First-principles data

4H-silicon carbide [P63mc], Ti atom occupying a Si lattice site neighboring a P atom occupying a C lattice site, on the quasi-cubic site of C and the quasi-cubic site of Si, net spin 0 μB at charge +1 and 1 μB at charge 0; HSE06 hybrid DFT; ΔQ (+1/0): 0.85 amu^½ Å; peak atomic displacement for the +1/0 charge-state pair: 0.09 Å
monoclinic gallium oxide, K atom occupying a Ga lattice site, on the Ga site with 6 O neighbours at a mean 2.00 Å, net spin 1 μB at charge -1 and 0 μB at charge -2; DD-r2SCAN (remark: one charge is never the lowest (negative U)); ΔQ (-1/-2): 2.57 amu^½ Å; peak atomic displacement for the -1/-2 charge-state pair: 0.19 Å
rutile TiO2 [P42/mnm], vacancy of Ti, net spin 1 μB at charge -3 and 0 μB at charge -4; HISS (remark: one charge is never the lowest (negative U); depends on the cell's size); ΔQ (-3/-4): 2.89 amu^½ Å; peak atomic displacement for the -3/-4 charge-state pair: 0.26 Å
gallium nitride (GaN), Zn atom occupying a Ga lattice site neighboring a Cd atom occupying a Ga lattice site, net spin 1 μB at charge -1 and 0 μB at charge -2, in a metastable form at charge -2; DD-r2SCAN (remark: the pair isn't bound at some charges); ΔQ (-1/-2): 1.39 amu^½ Å; peak atomic displacement for the -1/-2 charge-state pair: 0.07 Å
aluminum nitride (AlN), Au atom occupying an Al lattice site, net spin 2 μB at charge 0 and 1 μB at charge -1; HSE06 hybrid DFT; ΔQ (0/-1): 1.87 amu^½ Å; peak atomic displacement for the 0/-1 charge-state pair: 0.11 Å
argutite (germanium dioxide), Co atom occupying a Ge lattice site, net spin 0 μB at charge -1 and 1 μB at charge -2, in a metastable form at charge -2; HISS (remark: a lower electronic state was found); ΔQ (-1/-2): 1.29 amu^½ Å; peak atomic displacement for the -1/-2 charge-state pair: 0.11 Å
hexagonal La2O3 [P-3m1], C on O's site, net spin 0 μB at charge +4 and 1 μB at charge +3, in a metastable form at charge +3; HSE06 hybrid DFT (remark: it has rearranged away from the named sites; one charge is never the lowest (negative U); an unsure charge correction); ΔQ (+4/+3): 3.54 amu^½ Å; peak atomic displacement for the +4/+3 charge-state pair: 0.16 Å
an O vacancy near the interface of amorphous ZrO2 on amorphous SiO2, 4.1 Å into the amorphous SiO2 from interface 2, at a site bonded to 2 Si; HSE06 hybrid DFT (remark: one site in one model; not converged with the cell's size; this method missed its lab check; includes rebonding); ΔQ (+2/0): 15.4 amu^½ Å
interstitial Si near the interface of SiO2 on Si(001) (model 3), 1.0 Å into the amorphous SiO2 from interface 1, bonded to 3 O at charge +2, bonded to 1 H + 3 Si at charge 0; HSE06 hybrid DFT (remark: one site in one model; one charge is only metastable; the defect moves or rebonds away from this site; this method missed its lab check; includes rebonding); ΔQ (+2/+1): 19.1 amu^½ Å
germanium (Ge), F interstitial neighboring substitutional S, net spin 1 μB at charge 0 and 0 μB at charge -1; HSE06 hybrid DFT (remark: one charge is never the lowest (negative U); it has rearranged away from the named sites); ΔQ (0/-1): 7.00 amu^½ Å; peak atomic displacement for the 0/-1 charge-state pair: 0.85 Å
zinc oxide (ZnO), O-site vacancy neighboring a Si atom occupying a Zn lattice site, net spin 1 μB at charge +3 and 0 μB at charge +2; r2SCAN meta-GGA (remark: one charge is never the lowest (negative U); the pair isn't bound at some charges); ΔQ (+3/+2): 4.64 amu^½ Å; peak atomic displacement for the +3/+2 charge-state pair: 0.31 Å
wurtzite beryllium oxide, Be-site vacancy, net spin 1 μB at charge -1 and 0 μB at charge -2; HSE06 hybrid DFT; ΔQ (-1/-2): 0.86 amu^½ Å; peak atomic displacement for the -1/-2 charge-state pair: 0.12 Å
diamond cubic Si [Fd-3m], B on Si's site next to interstitial Mn, net spin 5 μB at charge +1 and 4 μB at charge 0; HSE06 hybrid DFT; ΔQ (+1/0): 0.92 amu^½ Å; peak atomic displacement for the +1/0 charge-state pair: 0.06 Å
interstitial H in the Si2N2O/Si(001) interface region, 0.1 Å into the amorphous Si2N2O from interface 2, bonded to 1 N at charge +1, bonded to 1 Si at charge -1; HSE06 hybrid DFT (remark: one site in one model; a metastable level; its depth differs with its charge; this method missed its lab check; includes rebonding); ΔQ (0/-1): 7.6 amu^½ Å
interstitial O near the interface of amorphous HfO2 on amorphous In3GaZn2O8, 1.0 Å into the amorphous HfO2 from interface 1, bonded to 2 Hf + 1 O + 1 Zn at charge +2, bonded to 1 Hf + 1 In + 1 Zn at charge -2; HSE06 hybrid DFT (remark: one site in one model; this method missed its lab check; includes rebonding); ΔQ (0/-2): 14.6 amu^½ Å
magnesium oxide (MgO), Cr atom occupying a Mg lattice site, net spin 3 μB at charge +1 and 4 μB at charge 0; HSE06 hybrid DFT; ΔQ (+1/0): 1.62 amu^½ Å; peak atomic displacement for the +1/0 charge-state pair: 0.23 Å
cubic indium oxide, F interstitial, net spin 1 μB at charge 0 and 0 μB at charge -1; HISS; ΔQ (0/-1): 5.55 amu^½ Å; peak atomic displacement for the 0/-1 charge-state pair: 0.65 Å
corundum (alumina), In atom occupying an Al lattice site, net spin 0 μB at charge 0 and 1 μB at charge -1; HISS (remark: one charge is never the lowest (negative U)); ΔQ (0/-1): 2.69 amu^½ Å; peak atomic displacement for the 0/-1 charge-state pair: 0.20 Å
Ga substituting for Hf near the a-HfO2/a-InGaZn4O7 interface, 0.4 Å into the amorphous HfO2 from interface 2, at a site bonded to 7 O; HSE06 hybrid DFT (remark: one site in one model; involves a charge at which the stack's own anions bond to each other; this method missed its lab check; includes rebonding); ΔQ (+1/-1): 16.9 amu^½ Å
interstitial O near the interfaces of the Si(110)/SiO2/HfO2 stack, 3.5 Å into the amorphous HfO2 from interface 3, the second interface of SiO2 with HfO2, bonded to 1 Hf + 1 Si at charge 0, bonded to 2 Hf + 1 Si at charge -2; HSE06 hybrid DFT (remark: one site in one model; one charge is only metastable; the defect moves or rebonds away from this site; its depth differs with its charge; this method missed its lab check; includes rebonding); ΔQ (0/-2): 24.9 amu^½ Å
tetragonal SrTiO3 [I4/mcm], Rh on Ti's site, net spin 3 μB at charge +2 and 2 μB at charge +1; DD-r2SCAN (remark: depends on the cell's size; may include a distortion of the host itself); ΔQ (+2/+1): 1.75 amu^½ Å; peak atomic displacement for the +2/+1 charge-state pair: 0.08 Å
interstitial O near the interface of amorphous Al2O3 on amorphous InGaZn4O7, 4.4 Å into the amorphous Al2O3 from interface 1, bonded to 3 Al at charge +2, bonded to 4 Al at charge -2; HSE06 hybrid DFT (remark: one site in one model; the defect moves or rebonds away from this site; this method missed its lab check; includes rebonding); ΔQ (0/-2): 22.4 amu^½ Å
rhombohedral perovskite lanthanum aluminate, La-site vacancy, net spin 3 μB at charge 0 and 2 μB at charge -1; HSE06 hybrid DFT (remark: the spin is unsure); ΔQ (0/-1): 3.06 amu^½ Å; peak atomic displacement for the 0/-1 charge-state pair: 0.20 Å
InGaZnO4 [P2/m], N on O's site next to Si on Ga's site, with its cations ordered, on the O site with 2 Ga + 2 Zn neighbours at a mean 2.03 Å, net spin 0 μB at charge +2 and 1 μB at charge +1, in a metastable form at charge +2; HISS; ΔQ (+2/+1): 6.27 amu^½ Å; peak atomic displacement for the +2/+1 charge-state pair: 0.71 Å